Calculated properties

AgRuF<sub>8</sub> (P-1); DFT (PBE); density ρ 3.64 g/cm³; decomposition energy ΔE<sub>d</sub> (compound minus competing phases) 77 meV per atom; atomisation energy per atom 3.26 eV per atom
Na<sub>5</sub>GaO<sub>4</sub> (P4<sub>2</sub>mc); r2SCAN meta-GGA; density ρ 2.92 g/cm³; atomisation energy per atom 3.61 eV per atom; vs measured: Na5GaO4 (orthorhombic, Pbca): density = 3.04 g/cm³
RbSnI3 (Cmcm); r2SCAN meta-GGA; density ρ 4.48 g/cm³; decomposition energy ΔE<sub>d</sub> (compound minus competing phases) 8 meV per atom; atomisation energy per atom 2.58 eV per atom
GdZrAs (I4/mmm); r2SCAN meta-GGA; density ρ 7.91 g/cm³; decomposition energy ΔE<sub>d</sub> (compound minus competing phases) 36 meV per atom; atomisation energy per atom 5.32 eV per atom; density of states at the Fermi level 0.55 per eV per atom
LuAgOSe (Pcca); r²SCAN+D4; density ρ 8.92 g/cm³
TiH (C2/m); r2SCAN meta-GGA; density ρ 4.09 g/cm³; atomisation energy per atom 3.88 eV per atom; density of states at the Fermi level 0.563 per eV per atom
NaSiBO4 (P63), no spin; r2SCAN meta-GGA; density ρ 2.93 g/cm³; atomisation energy per atom 6.03 eV per atom
LaFe4Si3O12 (R-3); r²SCAN+U; density ρ 5.63 g/cm³; decomposition energy ΔE<sub>d</sub> (compound minus competing phases) 169 meV per atom